Calculated properties

orthorhombic Cd2SeTe2Zn (Cmc21)
functional: HSE06+D3
formation energy: -0.6 eV/atom

orthorhombic LaNiSi2 (Cmcm)
functional: DFT-r2SCAN
formation energy: -0.8 eV/atom

β-Mn2V2O7 (C2/m)
functional: DFT-HSE06
formation energy: -2.3 eV/atom

chalcopyrite zinc silicon phosphide (I-42d)
functional: LAK
formation energy: -0.4 eV/atom
experimental value: formation enthalpy = -123.9 kJ/mol

MgCrVO4 (Imma)
functional: r2SCAN+U
formation energy: -2.7 eV/atom

orthorhombic Cu2KS4V (Ama2)
functional: DFT-r2SCAN
formation energy: -1.0 eV/atom

cubic RhSnTa (F-43m)
functional: DFT-r2SCAN
formation energy: -0.5 eV/atom

tetragonal InTi2V (P4/mmm)
functional: DFT-r2SCAN
formation energy: -0.2 eV/atom

alpha-strontium cyanamide
functional: DFT-r2SCAN
formation energy: -1.0 eV/atom
experimental value: SrCN2 (phase not stated): formation enthalpy = -72.5 kcal/mol (298 K)

tetragonal BBaRu (P4/nmm)
functional: vdW-DF3-opt2
formation energy: -0.2 eV/atom

tetragonal FNaSrTe (P4/nmm)
functional: r2SCAN+rVV10
formation energy: -2.5 eV/atom

rhombohedral aluminum selenate (R-3)
functional: DFT-r2SCAN
formation energy: -1.4 eV/atom
experimental value: Al2(SeO4)3 (phase not stated): formation enthalpy = -2561.7 kJ/mol (298.15 K, crystallinity not checked, solution calorimetry)

tetragonal CrCs2F6 (I4/mmm)
functional: DFT-r2SCAN
formation energy: -3.1 eV/atom

tetragonal CoMgZn (P4122)
functional: DFT-r2SCAN
formation energy: -0.1 eV/atom

triclinic niobium trisulfide
functional: r2SCAN+rVV10
formation energy: -1.0 eV/atom

Li3BN2 (I41/amd)
functional: DFT-r2SCAN
formation energy: -1.0 eV/atom
experimental value: Li3BN2 (phase not stated): formation enthalpy = -534.5 kJ/mol, or -0.9233 eV/atom (298 K, oxide melt solution calorimetry)

monoclinic Mn5O8 (C2/m)
functional: DFT-HSE06
formation energy: -1.8 eV/atom

Ba2MgSi2O7 (P-421m)
functional: DFT-r2SCAN
formation energy: -3.2 eV/atom

trigonal CoGaMn (P3m1)
functional: DFT-r2SCAN
formation energy: -0.2 eV/atom

orthorhombic Cu3KSe5Tm2 (Cmcm)
functional: r2SCAN+rVV10
formation energy: -1.3 eV/atom

tetragonal La2SeSn (I41/amd)
functional: r2SCAN+rVV10
formation energy: -1.6 eV/atom

monoclinic FeN2Sr2 (C2/m)
functional: DFT-r2SCAN
formation energy: -0.7 eV/atom

InTi4N3 (P63/mmc)
functional: DFT-r2SCAN
formation energy: -1.6 eV/atom

tetragonal PdTl2 (I4/mcm)
functional: DFT-r2SCAN
formation energy: -0.2 eV/atom

orthorhombic ordered InAs0.25P0.75 (Amm2)
functional: DFT-r2SCAN
formation energy: -0.4 eV/atom

orthorhombic Co2Ga5La (Immm)
functional: DFT-r2SCAN
formation energy: -0.4 eV/atom

defect chalcopyrite zinc indium selenide
functional: r2SCAN+rVV10
formation energy: -0.7 eV/atom

Ba3(BO3)As (P63/mmc)
functional: DFT-r2SCAN
formation energy: -2.5 eV/atom

monoclinic silver diphosphide (P21/c)
functional: DFT-HSE06
formation energy: -0.1 eV/atom
experimental value: formation enthalpy = -44.3 kJ/mol, or -0.153 eV/atom

monoclinic Al2FeSi2 (C2/m)
functional: DFT-r2SCAN
formation energy: -0.1 eV/atom

orthorhombic Co4Ge6Mn3 (Cmm2)
functional: DFT-r2SCAN
formation energy: -0.1 eV/atom

tetragonal CaGe2Ni2 (I4/mmm)
functional: DFT-r2SCAN
formation energy: -0.6 eV/atom